| Compound | Symmetry | Functional | Result |
|---|---|---|---|
| NaZrTcH6 | P4/nmm | DFT (r2SCAN) | net spin moment 0.0 μB/atom |
| C40 niobium disilicide | P6$_2$22, No. 180 | DFT (PBEsol) | PBEsol temperature derivative of pressure at constant volume and 300 K 3.89 MPa/K |
| Li6Tl2P | Cmmm | DFT (r2SCAN) | ω$_{max}$(Γ) without LO-TO splitting 464 cm⁻¹; lowest optic-mode frequency ω$_{opt}$,min 45 cm⁻¹; root mean square phonon frequency ω$_{rms}$ 264 cm⁻¹ |
| CoIrB2 | P-6m2 | phonons alone in PBEsol, at 300 K | 300 K mean free path of conduction electrons 18.8 nm |
| Mg3TeO6 | R-3 | DFT (r2SCAN) | highest hole effective mass in any crystal direction 6.70 m₀; energy separation to the next band at the valence band maximum 0.18 eV; minimum interband spacing to the next-higher band over near-edge electron states 1.52 eV; minimum energy spacing between the highest and second-highest valence bands near the band edge 0.12 eV; energy separation between the CBM and the opposite-spin conduction band edge 0.00 eV; energy separation between the VBM and the opposite-spin valence band edge 0.00 eV |
| Ba3Rh4Pb4 | I-43m | DFT (r2SCAN) | calculated band-gap energy 0.0 eV |
| Nb$_2$O$_2$Br$_3$Cl | P1, No. 1 | an independent-particle absorption spectrum (r²SCAN+D4, shifted to HSE06's gap) | IPA optical dielectric constant 5.34; calculated absorption onset relative to the band gap 0.27 eV |
| KCu$_3$S$_2$ | C2/m, No. 12 | DFT (PBE) | net spin moment 0.0 μB/atom |
| La$_3$NiN$_3$ | P4/mmm, No. 123 | DFT (r2SCAN) | D$_{calc}$ 6.99 g cm⁻³; E$_{coh}$ per atom 5.72 eV/atom; electronic DOS g(E$_F$) 0.272 per eV per atom |
| K$_2$CaGe$_2$Te$_2$O$_{12}$ | P$\bar{3}$, No. 147 | HSE06+D3 | calculated smallest direct gap 5.34 eV; D$_{calc}$ 4.68 g cm⁻³; decomposition energy (negative if stable) 75 meV/atom |
| YBr$_4$O(ClO$_2$) | P$\bar{1}$, No. 2 | hybrid DFT (HSE06) | calculated smallest direct gap 3.03 eV |
| LiBeH$_3$ | C2, No. 5 | DFT (r2SCAN) | formation energy from the elements -0.3 eV/atom |
| IrCuBe2 | P4/mmm | phonons alone in PBEsol, at 300 K | 300 K mean free path of conduction electrons 17.9 nm |
| Zr4C3S | R-3m | DFT (PBEsol) | calculated band-gap energy 0.0 eV |
| KLi$_5$Se$_3$ | Amm2, No. 38 | r²SCAN+rVV10 | D$_{calc}$ 3.00 g cm⁻³; E$_{coh}$ per atom 3.20 eV/atom |
| zinc silicon diarsenide (ZnSiAs$_2$) | Pna2$_1$, No. 33 | a calculation of effective masses (r²SCAN on HSE06's structure, without spin-orbit coupling) | effective hole mass m$_h$* along the direction of smallest mass 0.20 m₀; highest hole effective mass in any crystal direction 1.00 m₀; energy separation to the next band at the valence band maximum 0.12 eV; minimum interband spacing to the next-higher band over near-edge electron states 0.26 eV; minimum energy spacing between the highest and second-highest valence bands near the band edge 0.04 eV; energy separation between the CBM and the opposite-spin conduction band edge 0.00 eV |